Computed values

MgInGaTe4 (I-4), gap: HSE06, wavelength: 589, thickness: 500 | PBE with spin-orbit coupling, by independent particles and with the shift to HSE06's gap, where absorption reaches 1 per μm | photon energy at α = 1 × 10⁴ cm⁻¹ including spin-orbit coupling (SOC) 2.05 eV
B8 BaO | HSEsol | mean atomic volume 20.3 Å³ per atom
Co2TeO6 (P21212), no spin | r2SCAN+U | calculated band gap 1.25 eV
ZrSn(BO₃)₂ (R3̄) | HSE06 hybrid DFT | calculated smallest direct band-gap energy E_g,dir 4.64 eV
RaCl₂ (Fm3̄m), no spin | rev-vdW-DF2 | theoretical density 4.72 g/cm³ [experimental value: RaCl2 (Pnma): density 4.91 g/cm³]
Cr3SbS6 (R3) | r2SCAN meta-GGA | maximum local magnetic moment 2.89 μB | magnetization 0.55 T | magnitude of the spin polarization at the Fermi level 100 % | energy of the lowest non-ferromagnetic order relative to the ferromagnetic state 32 meV per magnetic atom
LuHfTaO6 (C2/c) | the Bethe-Salpeter equation (on r2SCAN's bands) | Bethe-Salpeter binding energy E_b of the first singlet exciton 0.777 eV | splitting between the lowest singlet and the lowest bright exciton 418 meV | energy of the first non-dark singlet exciton relative to the lowest singlet 55 meV | total oscillator strength of the lowest bright exciton 0.21 per nm³ | f_osc (first bright exciton, optimal polarization) 0.6 per nm³ | exciton singlet–triplet splitting 69.5 meV
Sc₃CuAu₂In₃ (P6̄2m) | r2SCAN meta-GGA | modulus of rigidity (G) 57 GPa | elastic modulus (E) 145 GPa
MnPO4·6H2O (P1) | r2SCAN+U+rVV10 | mean atomic volume 7.8 Å³ per atom
Co(OH)₂ (P2₁2₁2₁) | r2SCAN meta-GGA | max. AM spin splitting 0.03 eV | average altermagnetic spin splitting 0.007 eV | E(lowest non-altermagnetic order) − E(lowest altermagnetic order) 9.6 meV per magnetic atom
Bi2O2Te (I4/mmm) | HSE06 hybrid DFT | calculated smallest direct band-gap energy E_g,dir 1.71 eV
Li₂Fe₂MoO₅ (Cm) | r2SCAN+U | maximum local magnetic moment 3.70 μB | magnetization 0.00 T | magnitude of the spin polarization at the Fermi level 0.0 % | energy of the lowest non-ferromagnetic order relative to the ferromagnetic state -120 meV per magnetic atom